DFT results

[r²SCAN] Mg3Y3PdCuGa in P3, neutral gallium antisite on the magnesium site (GaMg), 27 atoms/cell: average outward displacement of the defect's nearest neighbors = -0.050 angstrom, maximum host-atom displacement = 0.120 angstrom
[r²SCAN] CrPd2Au in P4/mmm, neutral Au-on-Pd antisite, 32-atom cell: average outward displacement of the defect's nearest neighbors = 0.022 angstrom, maximum host-atom displacement = 0.040 angstrom